DFT results

crystal & space group & system & theory & result \\
\hline
rubidium indium sulfide Rb4In2S5 & P-1 & Hg dopant on an In site (site 2 of 2), 1 in every 8 substituted & DFT-r2SCAN & total spin moment per cell 1 μB; maximum site-projected spin moment 0.210 μB \\
magnesium gallium bismuth nitride Mg2GaBiN4 & Pmc21 & - & GLLB-SC & CBM effective mass 0.14 m₀ \\